## BaAgAuS2 [Cmme]
r2SCAN results
rms displacement along one axis at 298 K (Ag): 0.155 Å
rms displacement along one axis at 298 K (Ba): 0.132 Å
rms displacement along one axis at 298 K (Au): 0.131 Å
rms displacement along one axis at 298 K (S): 0.126 Å

## C6H8MnO4S2 [P2_12_12]
r2SCAN+rVV10 results
rms displacement along one axis at 298 K (Mn): 0.120 Å
rms displacement along one axis at 298 K (H): 0.207 Å
rms displacement along one axis at 298 K (C): 0.136 Å
rms displacement along one axis at 298 K (O): 0.146 Å
rms displacement along one axis at 298 K (S): 0.131 Å

## TaRhGe [F-43m]
r2SCAN results
rms displacement along one axis at 298 K (Ta): 0.056 Å
rms displacement along one axis at 298 K (Rh): 0.058 Å
rms displacement along one axis at 298 K (Ge): 0.065 Å

## Cd3ZnTe4 [I-42m]
r2SCAN+rVV10 results
rms displacement along one axis at 298 K (Cd): 0.149 Å
rms displacement along one axis at 298 K (Zn): 0.139 Å
rms displacement along one axis at 298 K (Te): 0.125 Å

## Ni2Co3O8 [P-1]
r2SCAN+U results
rms displacement along one axis at 298 K (Ni): 0.062 Å
rms displacement along one axis at 298 K (Co): 0.053 Å
rms displacement along one axis at 298 K (O): 0.066 Å

## Li3Ni2SbO6 [C2/m]
r2SCAN+U results
rms displacement along one axis at 298 K (Li): 0.134 Å
rms displacement along one axis at 298 K (Ni): 0.065 Å
rms displacement along one axis at 298 K (Sb): 0.056 Å
rms displacement along one axis at 298 K (O): 0.073 Å

## Ca2YMoO6 [P2_1/c]
r2SCAN+U results
rms displacement along one axis at 298 K (Ca): 0.090 Å
rms displacement along one axis at 298 K (Y): 0.067 Å
rms displacement along one axis at 298 K (Mo): 0.058 Å
rms displacement along one axis at 298 K (O): 0.091 Å

## La3Ni [Pnma]
r2SCAN results
rms displacement along one axis at 298 K (La): 0.145 Å
rms displacement along one axis at 298 K (Ni): 0.165 Å

## orthorhombic AgInS2
r2SCAN results
rms displacement along one axis at 298 K (Ag): 0.184 Å
rms displacement along one axis at 298 K (In): 0.124 Å
rms displacement along one axis at 298 K (S): 0.130 Å

## SrGaSbO [P6_3mc]
r2SCAN results
rms displacement along one axis at 298 K (Sr): 0.100 Å
rms displacement along one axis at 298 K (Ga): 0.099 Å
rms displacement along one axis at 298 K (Sb): 0.096 Å
rms displacement along one axis at 298 K (O): 0.104 Å

## Ba2TiSe4 [P2_1/m]
r2SCAN+rVV10 results
rms displacement along one axis at 298 K (Ba): 0.124 Å
rms displacement along one axis at 298 K (Ti): 0.107 Å
rms displacement along one axis at 298 K (Se): 0.130 Å

## Zn2SiO4 [I-42m]
r2SCAN results
rms displacement along one axis at 298 K (Zn): 0.088 Å
rms displacement along one axis at 298 K (Si): 0.075 Å
rms displacement along one axis at 298 K (O): 0.090 Å